Simulation summary

We ran HSE06 on Ti₃Pt₃Ge₂Si (Imm2) and found that its calculated largest eigenvalue gap in the neighborhood of the Fermi level is 1.661 eV and its calculated HOMO-LUMO gap is 1.661 eV.
We ran r²SCAN+SOC on Sn substituting for Nb in NbMo₃ (P4/mmm) (1 in 8) and found that its D(E) averaged from about 0.4 eV below to about 0.4 eV above E_F is 0.585 states/eV per atom.
We ran optB88-vdW on Bi substituting for Cd (site 1 of 2) in CdHg2Te3 (Pm) (1 in 4) (remark: doubtful: it includes the strain energy of another functional's geometry) and found that its ΔE_sub is 1.38 eV.
When Ag₂Se₃STa₂O₁₄ (Pm) is calculated with HSE06+D3, the average bond length from Se to its 3 closest atoms is 1.708 angstrom and the average bond length from S to its 3 closest atoms is 1.536 angstrom.
We ran r²SCAN on Si substituting for C (site 2 of 2) in Nb₄WC₂N₃ (P3m1) (12.5% Si) and found that its lattice constant a is 2.988 angstrom, its c-axis length is 14.54 angstrom, its average bond length at the dopant site (6 nearest neighbors) is 2.381 angstrom and its relative change in volume per atom is 2.442 %.
We ran MACE-MPA-0 (machine-learned potential) on a neutral Mn-on-W antisite in WCrMn4 (F-43m) (24-atom cell, from the pure elements) (remark: doubtful: the cells may differ in a second way, such as a distortion that only some of them made, so their differences needn't come from the stated change) and found that its formation enthalpy is 0.47 eV.
When a (010) slab of InTiF₅ (Imm2) (4.5 Å film) is calculated with HSE12, the electron affinity (EA) is 4.32 eV.
We ran PBEsol on In₄GaP₅ (I-4m2) and found that its elastic constant C13 is 54.40 GPa, its elastic constant C33 is 101.4 GPa, its elastic constant C44 is 45.86 GPa, its Poisson's ratio (Voigt–Reuss–Hill average) is 0.285, its empirical Vickers hardness estimate is 5.281 GPa and its longitudinal wave velocity of the polycrystalline aggregate is 4.986 km/s.
We ran PBEsol on Ca substituting for Y in YScCu2O2Se2 (P4mm) (1 in 4) and found that its ΔE_sub is 1.39 eV.
We ran PBEsol on a neutral W vacancy in W2Mo2Ir3Pt (Pmm2) (32-atom cell) and found that its D(E) averaged from about 0.4 eV below to about 0.4 eV above E_F is 0.694 states/eV per atom.
When Bi substituting for Sn in AuSnAs (P3m1) (1 in 9) is calculated with MACE-MPA-0 (machine-learned potential), the ΔE_sub is 0.14 eV.
We ran PBEsol on a (100) slab of UNi₂P₂ (I4/mmm) (5.6 Å film) (remark: doubtful) and found that its mean nearest-neighbour (NN) spacing is 2.320 angstrom, its z_max − z_min of the slab's atomic positions is 3.954 angstrom and its shortest interatomic distance is 2.182 angstrom.